Relaxed structures from a DFT study of interstitial Zn at the Al core of the 30° Shockley partial in AlAs (F-43m)

They can include metastable forms and reference structures, such as a clean host or a free molecule. Learned potentials proposed many of the starting structures, and made any amorphous part.

The defect in the perfect supercell (Al288As288Zn), relaxed in r2SCAN:
577
Lattice="20.8685 -19.675 0 20.8685 19.675 0 0 0 16.0646" pbc="T T T"
As 20.867 -17.217 0
Al 23.185 -16.399 0
As 16.232 -13.93 0
As 23.182 -13.941 0
Al 18.551 -13.113 0
Al 25.5 -13.125 0
As 11.593 -10.655 0
As 18.548 -10.655 0
As 25.492 -10.667 0
Al 27.809 -9.859 0.001
Al 13.912 -9.836 0
Al 20.866 -9.837 0
As 13.911 -7.377 0
As 20.863 -7.379 0
As 27.762 -7.4 0
Al 9.276 -6.557 0
Al 16.23 -6.558 0
Al 23.18 -6.558 0
Al 30.066 -6.586 0.002
As 9.275 -4.098 0
As 16.23 -4.099 0
As 23.185 -4.099 0
As 30.098 -4.067 0
As 37.1 -4.1 0
Al 4.639 -3.279 0
Al 11.594 -3.279 0
Al 18.549 -3.28 0
Al 25.503 -3.28 0
Al 32.46 -3.192 0.001
As 4.638 -0.82 0
As 11.594 -0.82 0
As 18.551 -0.821 0
As 25.507 -0.82 0
As 32.462 -0.75 -0.001
As 39.42 -0.82 0
Al 0.002 -0.001 0
Al 6.957 0 0
Al 13.913 -0.002 0
Al 20.869 -0.001 0
Al 27.824 0.002 0
Al 34.796 0.022 0
As 6.956 2.458 0
As 13.914 2.457 0
As 20.87 2.458 0
As 27.824 2.462 0
As 34.785 2.476 0
Al 9.275 3.277 0
Al 16.233 3.276 0
Al 23.188 3.279 0
Al 30.141 3.287 0
Al 37.105 3.288 0
As 9.276 5.735 0
As 16.233 5.735 0
As 23.189 5.738 0
As 30.142 5.744 0
Al 11.594 6.558 0.001
Al 18.551 6.557 0
Al 25.507 6.56 0
Al 32.462 6.562 0
As 11.594 9.018 0.002
As 18.552 9.017 0
As 25.507 9.019 -0.001
Al 13.927 9.811 0
Al 20.871 9.837 0
Al 27.825 9.84 0
As 13.957 12.267 0
As 20.872 12.297 0
As 27.826 12.299 0
Al 16.262 13.112 0
Al 23.191 13.117 -0.001
As 23.19 15.576 0
Al 18.551 16.395 0
Al 19.711 -16.394 2.008
As 19.708 -13.935 2.008
As 26.661 -13.942 2.009
Al 15.072 -13.113 2.008
Al 22.026 -13.117 2.009
As 15.07 -10.655 2.008
As 22.023 -10.659 2.009
As 28.974 -10.668 2.008
Al 10.434 -9.835 2.008
Al 17.389 -9.836 2.008
Al 24.34 -9.841 2.01
As 10.434 -7.377 2.007
As 17.388 -7.378 2.008
As 24.33 -7.381 2.012
As 31.28 -7.411 2.047
Al 12.753 -6.557 2.008
Al 19.706 -6.559 2.009
Al 26.642 -6.559 2.021
As 5.798 -4.098 2.008
As 12.753 -4.098 2.008
As 19.707 -4.1 2.008
As 26.652 -4.101 2.014
As 33.643 -4.068 2.044
Al 8.116 -3.279 2.008
Al 15.072 -3.28 2.008
Al 22.025 -3.28 2.008
Al 28.961 -3.263 2.021
Al 35.963 -3.264 2.02
As 1.16 -0.82 2.008
As 8.116 -0.82 2.008
As 15.072 -0.821 2.008
As 22.028 -0.821 2.008
As 28.982 -0.808 2.014
As 35.946 -0.808 2.007
Al 3.478 -0.001 2.008
Al 10.434 -0.001 2.008
Al 17.391 -0.002 2.008
Al 24.347 -0.001 2.008
Al 31.294 0.023 2.021
Al 38.265 0.007 2.007
As 3.476 2.458 2.008
As 10.434 2.458 2.009
As 17.392 2.457 2.007
As 24.347 2.459 2.007
As 31.3 2.476 2.012
As 38.261 2.465 2.008
Al 5.795 3.275 2.008
Al 12.754 3.276 2.008
Al 19.71 3.278 2.007
Al 26.665 3.281 2.008
Al 33.622 3.286 2.01
As 12.754 5.734 2.007
As 19.711 5.737 2.007
As 26.666 5.74 2.007
As 33.621 5.744 2.009
Al 8.111 6.549 2.007
Al 15.074 6.549 2.012
Al 22.029 6.558 2.007
Al 28.983 6.562 2.008
As 15.077 9.006 2.015
As 22.03 9.017 2.007
As 28.984 9.021 2.008
Al 10.426 9.81 2.022
Al 17.393 9.835 2.009
Al 24.348 9.838 2.007
As 17.403 12.295 2.015
As 24.35 12.297 2.007
Al 19.719 13.117 2.011
Al 26.667 13.118 2.007
As 19.713 15.576 2.007
Al 22.031 16.396 2.007
Al 33.658 -6.586 2.075
As 20.868 -17.215 4.016
Al 23.187 -16.396 4.016
As 16.23 -13.935 4.016
As 23.185 -13.937 4.016
Al 18.548 -13.117 4.016
Al 25.504 -13.118 4.017
As 11.593 -10.654 4.016
As 18.547 -10.658 4.016
As 25.503 -10.659 4.017
Al 13.911 -9.836 4.016
Al 20.865 -9.838 4.017
Al 27.822 -9.839 4.017
As 13.911 -7.377 4.016
As 20.86 -7.38 4.018
As 27.81 -7.379 4.021
Al 9.276 -6.557 4.015
Al 16.229 -6.558 4.016
Al 23.177 -6.559 4.02
Al 30.126 -6.564 4.04
As 9.276 -4.098 4.016
As 16.23 -4.099 4.016
As 23.18 -4.1 4.018
As 30.143 -4.1 4.015
As 37.112 -4.102 4.022
Al 4.639 -3.278 4.016
Al 11.594 -3.279 4.016
Al 18.549 -3.28 4.016
Al 25.497 -3.28 4.021
Al 32.46 -3.263 4.038
As 4.638 -0.819 4.016
As 11.594 -0.82 4.016
As 18.551 -0.822 4.015
As 25.505 -0.82 4.017
As 32.457 -0.807 4.02
As 39.42 -0.82 4.016
Al 0.001 0 4.016
Al 6.957 0 4.016
Al 13.913 -0.002 4.016
Al 20.869 -0.001 4.015
Al 27.822 0.007 4.021
Al 34.781 0.002 4.016
As 6.956 2.459 4.016
As 13.914 2.457 4.016
As 20.87 2.458 4.015
As 27.823 2.465 4.018
As 34.78 2.461 4.016
Al 9.275 3.278 4.017
Al 16.233 3.273 4.016
Al 23.188 3.279 4.015
Al 30.14 3.289 4.02
Al 37.099 3.281 4.016
As 9.275 5.737 4.016
As 16.235 5.731 4.018
As 23.189 5.738 4.015
As 30.142 5.746 4.018
Al 11.598 6.549 4.019
Al 18.553 6.555 4.016
Al 25.507 6.559 4.015
Al 32.461 6.562 4.017
As 11.6 9.006 4.024
As 18.554 9.015 4.016
As 25.507 9.018 4.015
Al 13.921 9.814 4.027
Al 20.872 9.836 4.016
Al 27.825 9.84 4.015
As 20.877 12.295 4.018
As 27.826 12.299 4.015
Al 16.256 13.116 4.026
Al 23.194 13.117 4.016
As 23.19 15.576 4.016
Al 18.559 16.395 4.018
As 13.946 12.273 4.064
Al 19.708 -16.396 6.024
As 19.707 -13.937 6.024
As 26.665 -13.936 6.024
Al 15.07 -13.116 6.024
Al 22.026 -13.117 6.024
As 15.07 -10.657 6.024
As 22.025 -10.658 6.025
As 28.984 -10.657 6.024
Al 10.434 -9.835 6.024
Al 17.388 -9.837 6.024
Al 24.343 -9.839 6.025
As 10.434 -7.376 6.024
As 17.386 -7.378 6.024
As 24.339 -7.379 6.027
As 31.305 -7.38 6.033
Al 12.752 -6.557 6.024
Al 19.703 -6.559 6.025
Al 26.655 -6.557 6.028
Al 33.622 -6.559 6.04
As 5.799 -4.098 6.023
As 12.753 -4.098 6.024
As 19.706 -4.1 6.025
As 26.663 -4.098 6.026
As 33.623 -4.102 6.031
Al 8.117 -3.278 6.024
Al 15.071 -3.28 6.024
Al 22.023 -3.279 6.026
Al 28.982 -3.279 6.023
Al 35.942 -3.28 6.024
As 1.161 -0.819 6.024
As 8.116 -0.819 6.024
As 15.072 -0.822 6.024
As 22.027 -0.82 6.024
As 28.982 -0.819 6.025
As 35.94 -0.82 6.024
Al 3.479 0.001 6.024
Al 10.435 -0.001 6.024
Al 17.392 -0.004 6.024
Al 24.345 0.001 6.024
Al 31.298 0.008 6.028
Al 38.259 0 6.024
As 3.478 2.46 6.024
As 10.435 2.458 6.025
As 17.393 2.454 6.023
As 24.346 2.46 6.024
As 31.3 2.466 6.026
As 38.258 2.459 6.024
Al 5.797 3.279 6.024
Al 12.755 3.274 6.025
Al 19.711 3.276 6.023
Al 26.663 3.283 6.026
Al 33.621 3.281 6.025
As 12.757 5.732 6.027
As 19.713 5.736 6.023
As 26.665 5.741 6.024
As 33.62 5.74 6.024
Al 15.077 6.547 6.027
Al 8.116 6.558 6.024
Al 22.03 6.557 6.023
Al 28.982 6.564 6.025
As 15.082 9.004 6.032
As 22.032 9.016 6.023
As 28.983 9.022 6.024
Al 10.435 9.835 6.025
Al 17.398 9.833 6.026
Al 24.349 9.838 6.023
As 17.406 12.292 6.031
As 24.353 12.297 6.023
Al 19.722 13.116 6.027
Al 26.669 13.119 6.023
As 19.716 15.575 6.026
Al 22.033 16.396 6.025
As 20.868 -17.216 8.032
Al 23.187 -16.396 8.032
As 16.23 -13.937 8.032
As 23.186 -13.936 8.032
Al 18.548 -13.117 8.032
Al 25.506 -13.117 8.032
As 11.592 -10.656 8.032
As 18.547 -10.658 8.032
As 25.505 -10.657 8.033
Al 13.911 -9.836 8.032
Al 20.866 -9.838 8.032
Al 27.824 -9.837 8.033
As 13.91 -7.378 8.032
As 20.862 -7.379 8.032
As 27.823 -7.377 8.033
Al 9.276 -6.556 8.032
Al 16.227 -6.558 8.032
Al 23.18 -6.558 8.033
Al 30.143 -6.556 8.033
As 9.276 -4.098 8.032
As 16.229 -4.099 8.032
As 23.185 -4.099 8.032
As 30.14 -4.097 8.033
As 37.103 -4.1 8.032
Al 4.641 -3.278 8.032
Al 11.594 -3.279 8.032
Al 18.547 -3.28 8.032
Al 25.503 -3.278 8.033
Al 32.459 -3.281 8.032
As 4.639 -0.819 8.032
As 11.594 -0.82 8.032
As 18.55 -0.822 8.032
As 25.503 -0.819 8.032
As 32.46 -0.819 8.032
As 39.419 -0.82 8.032
Al 0.001 0 8.032
Al 6.957 0.001 8.032
Al 13.914 -0.004 8.032
Al 20.868 -0.001 8.032
Al 27.822 0.001 8.032
Al 34.779 -0.001 8.032
As 6.957 2.46 8.032
As 13.915 2.454 8.032
As 20.869 2.458 8.032
As 27.823 2.461 8.032
As 34.78 2.459 8.032
Al 9.276 3.279 8.032
Al 16.235 3.27 8.032
Al 23.187 3.279 8.032
Al 30.14 3.286 8.032
Al 37.099 3.279 8.032
As 9.275 5.738 8.033
As 16.238 5.727 8.032
As 23.189 5.738 8.032
As 30.141 5.744 8.032
Al 11.595 6.555 8.033
Al 18.555 6.553 8.032
Al 25.506 6.561 8.032
Al 32.461 6.561 8.032
As 11.596 9.015 8.033
As 18.558 9.012 8.032
As 25.507 9.019 8.032
Al 13.916 9.83 8.032
Al 20.875 9.835 8.032
Al 27.825 9.841 8.032
As 13.922 12.29 8.032
As 20.881 12.294 8.031
As 27.827 12.3 8.032
Al 16.239 13.116 8.032
Al 23.197 13.117 8.032
As 23.193 15.576 8.032
Al 18.553 16.395 8.032
Al 19.708 -16.396 10.04
As 19.707 -13.937 10.04
As 26.665 -13.936 10.04
Al 15.07 -13.115 10.04
Al 22.026 -13.117 10.04
As 15.07 -10.656 10.04
As 22.025 -10.658 10.04
As 28.984 -10.657 10.041
Al 10.434 -9.835 10.04
Al 17.388 -9.837 10.04
Al 24.344 -9.838 10.04
As 10.434 -7.376 10.04
As 17.386 -7.378 10.04
As 24.339 -7.379 10.039
As 31.306 -7.379 10.034
Al 12.752 -6.557 10.04
Al 19.703 -6.559 10.039
Al 26.656 -6.557 10.038
Al 33.622 -6.559 10.022
As 5.799 -4.098 10.04
As 12.753 -4.098 10.04
As 19.706 -4.1 10.04
As 26.663 -4.098 10.039
As 33.624 -4.101 10.034
Al 8.117 -3.278 10.04
Al 15.071 -3.28 10.041
Al 22.023 -3.279 10.039
Al 28.982 -3.278 10.042
Al 35.943 -3.28 10.04
As 1.161 -0.819 10.04
As 8.116 -0.819 10.04
As 15.072 -0.821 10.041
As 22.027 -0.82 10.04
As 28.982 -0.818 10.039
As 35.94 -0.82 10.04
Al 3.479 0.001 10.04
Al 10.435 0 10.04
Al 17.392 -0.004 10.041
Al 24.345 0.001 10.04
Al 31.298 0.008 10.037
Al 38.259 0 10.04
As 3.478 2.46 10.04
As 10.435 2.458 10.04
As 17.393 2.454 10.041
As 24.346 2.46 10.04
As 31.301 2.466 10.038
As 38.258 2.459 10.04
Al 5.797 3.279 10.04
Al 12.755 3.274 10.039
Al 19.711 3.277 10.041
Al 26.663 3.283 10.038
Al 33.621 3.281 10.039
As 12.756 5.732 10.038
As 19.712 5.736 10.041
As 26.665 5.742 10.039
As 33.62 5.74 10.04
Al 15.077 6.546 10.037
Al 8.116 6.558 10.041
Al 22.03 6.557 10.04
Al 28.982 6.564 10.039
As 15.082 9.004 10.032
As 22.032 9.016 10.041
As 28.983 9.022 10.04
Al 10.435 9.835 10.041
Al 17.398 9.832 10.038
Al 24.349 9.838 10.04
As 17.407 12.292 10.032
As 24.352 12.297 10.04
Al 19.722 13.116 10.037
Al 26.669 13.119 10.04
As 19.717 15.575 10.037
Al 22.034 16.397 10.039
As 20.869 -17.215 12.048
Al 23.187 -16.396 12.048
As 16.23 -13.935 12.048
As 23.186 -13.937 12.048
Al 18.548 -13.117 12.048
Al 25.504 -13.118 12.048
As 11.593 -10.654 12.048
As 18.547 -10.658 12.048
As 25.504 -10.658 12.048
Al 13.912 -9.836 12.048
Al 20.865 -9.838 12.047
Al 27.823 -9.838 12.048
As 13.911 -7.377 12.048
As 20.861 -7.379 12.046
As 27.812 -7.378 12.045
Al 9.276 -6.557 12.048
Al 16.229 -6.558 12.048
Al 23.177 -6.559 12.044
Al 30.128 -6.562 12.027
As 9.276 -4.098 12.048
As 16.23 -4.099 12.048
As 23.18 -4.099 12.046
As 37.112 -4.102 12.042
Al 4.639 -3.278 12.048
Al 11.594 -3.279 12.048
Al 18.549 -3.28 12.049
Al 25.497 -3.28 12.044
Al 32.46 -3.263 12.027
As 4.638 -0.819 12.048
As 11.594 -0.82 12.048
As 18.551 -0.822 12.049
As 25.505 -0.819 12.047
As 32.458 -0.807 12.044
As 39.42 -0.82 12.048
Al 0.001 0 12.048
Al 6.957 0 12.048
Al 13.913 -0.001 12.048
Al 20.869 -0.001 12.049
Al 27.822 0.008 12.043
Al 34.781 0.002 12.048
As 6.956 2.459 12.048
As 13.914 2.457 12.049
As 20.87 2.458 12.049
As 27.823 2.466 12.046
As 34.78 2.462 12.047
Al 9.275 3.278 12.048
Al 16.233 3.274 12.048
Al 23.188 3.279 12.049
Al 30.14 3.289 12.044
Al 37.099 3.281 12.047
As 9.275 5.737 12.049
As 16.236 5.732 12.047
As 23.189 5.738 12.049
As 30.142 5.746 12.046
Al 11.598 6.549 12.046
Al 18.553 6.555 12.048
Al 25.507 6.559 12.048
Al 32.461 6.562 12.047
As 11.6 9.007 12.043
As 18.554 9.015 12.048
As 25.508 9.018 12.048
Al 13.922 9.812 12.037
Al 20.872 9.836 12.048
Al 27.825 9.84 12.048
As 13.95 12.271 11.996
As 20.877 12.295 12.046
As 27.826 12.299 12.049
Al 16.259 13.116 12.037
Al 23.193 13.117 12.047
As 23.19 15.576 12.048
Al 18.56 16.395 12.046
As 30.143 -4.099 12.051
As 31.283 -7.409 14.021
Al 26.642 -6.558 14.044
Al 33.665 -6.589 13.984
As 33.644 -4.068 14.02
Al 28.96 -3.263 14.044
Al 35.964 -3.264 14.045
Al 31.294 0.023 14.043
As 15.077 9.007 14.05
Al 10.428 9.81 14.046
As 17.403 12.295 14.05
Al 19.711 -16.394 14.056
As 19.708 -13.935 14.056
As 26.661 -13.941 14.056
Al 15.072 -13.113 14.056
Al 22.026 -13.118 14.056
As 15.071 -10.655 14.056
As 22.023 -10.659 14.055
As 28.975 -10.667 14.058
Al 10.434 -9.835 14.056
Al 17.389 -9.836 14.056
Al 24.341 -9.841 14.055
As 10.434 -7.376 14.056
As 17.388 -7.378 14.056
As 24.33 -7.381 14.053
Al 12.753 -6.557 14.056
Al 19.706 -6.559 14.056
As 5.798 -4.098 14.056
As 12.753 -4.098 14.056
As 19.707 -4.1 14.057
As 26.652 -4.101 14.051
Al 8.116 -3.278 14.056
Al 15.072 -3.28 14.056
Al 22.025 -3.28 14.056
As 1.16 -0.82 14.056
As 8.116 -0.82 14.056
As 15.072 -0.821 14.056
As 22.028 -0.821 14.057
As 28.981 -0.807 14.05
As 35.946 -0.808 14.057
Al 3.479 -0.001 14.056
Al 10.434 -0.001 14.056
Al 17.391 -0.002 14.057
Al 24.347 0 14.056
Al 38.265 0.006 14.057
As 3.477 2.458 14.056
As 10.434 2.458 14.056
As 17.392 2.457 14.057
As 24.348 2.459 14.056
As 31.3 2.477 14.052
As 38.261 2.465 14.056
Al 5.795 3.276 14.056
Al 12.754 3.276 14.057
Al 19.71 3.278 14.057
Al 26.665 3.282 14.056
Al 33.622 3.286 14.054
As 12.754 5.735 14.058
As 19.711 5.737 14.057
As 26.666 5.74 14.056
As 33.621 5.744 14.055
Al 15.074 6.549 14.053
Al 8.111 6.55 14.058
Al 22.029 6.558 14.056
Al 28.983 6.562 14.056
As 22.03 9.017 14.057
As 28.984 9.021 14.056
Al 17.394 9.835 14.056
Al 24.348 9.838 14.056
As 24.35 12.297 14.056
Al 19.719 13.118 14.053
Al 26.667 13.118 14.056
As 19.713 15.576 14.057
Al 22.031 16.396 14.056
Zn 32.465 -5.738 16.059
